When SiMe3(NHSiMe3) adsorbed on amorphous SiO2 with 4.1 Si-CH3 per nm² (coverage 0.69 per nm², intact) is calculated with r²SCAN+rVV10 (remark: one small patch, and a learned potential made the glass), the shortest nonbonded distance from adsorbate H to surface O is 2.33 Å.